Calculated properties

formula & symmetry & theory & elastic constant (C44) [GPa] & elastic constant (C55) [GPa] & elastic constant (C66) [GPa] & elastic constant (C15) [GPa] & elastic constant (C25) [GPa] & elastic constant (C35) [GPa] \\
\hline
C$_{9}$H$_{3}$Co$_{2}$FO$_{6}$ & C2/c & r2SCAN+rVV10 & 55.4 & 16.9 & 12.1 & 2.0 & 12.9 & 13.2 \\